1. diffusion of the pair of substitutional Cu and a vacancy on Si sites along the Σ11 (113)[1-10] symmetric tilt grain boundary in fluorite CoSi2: PBEsol (remark: not checked against measurements; a lower path may exist) migration barrier Em, [33-2] direction 2.47 eV
2. ferroelectric orthorhombic hafnium oxide, pair made of La at the Hf position and La at the Hf position, charge -1, spin 1/2, about C1 symmetry, nucleus: Hf with 7 O at 2.03 to 2.23 Å, 2.23 Å from the atom with the most spin: HSE06 (remark: this charge is never the stable one; the defect's images may have set the spin's place; the electron may be partly the host's own; the isotropic part lacks core polarization) ¹⁷⁷Hf Fermi contact hyperfine interaction -8.56 MHz, axial part (A∥ − A_iso)/2 of the ¹⁷⁷Hf hyperfine tensor 0.28 MHz